First-principles data

Crystal & Case & Functional & Remark & Result \\
\hline
hydroxylated (001) face of anatase-phase TiO2 bearing 4.7 terminal OH groups per square nanometer & surface Ti atom (bonded to 5 O, and to C of the adsorbate; 1.5 Å below the adsorbate-free surface's top heavy atom) beside intact adsorbed 1,3-dimethylimidazol-2-ylidene, surface coverage 0.78 nm⁻² & PBEsol ΔSCF on r²SCAN+rVV10 geometries & the real surface's full reconstruction is left out; its calibration, in a metal, may not carry over; at best metastable, as a reacted form is lower; less sure for a transition metal in a compound & EB(Ti 2p3/2) (adsorbate-free surface E_vac = 0, calibrated to one experimental line) 462.89 eV \\
α-cristobalite SiO2(101) with a single-silanol surface concentration of 4.9 × 10¹⁴ cm⁻² & reaction Zn-O-H* + ZnEt2 → Zn-O-ZnEt* + C2H6 (next cycle's ligand exchange; following O-H* + ZnMe2 → O-ZnMe* + CH4 and then O-ZnMe* + H2O → O-Zn(OH)* + CH4; the grafted Zn is bonded to one O and one OH of the surface), 1.63 nm² surface cell & r²SCAN+rVV10 & the reference surface relaxed to a lower form & energy of the slab's highest occupied state with respect to vacuum prior to reaction -7.56 eV; E_LUMO of the slab vs. vacuum (before the step) -1.81 eV; surface-normal dipole of the simulation cell at the TS minus that of the surface before reaction (positive outwards) -0.22 e Å \\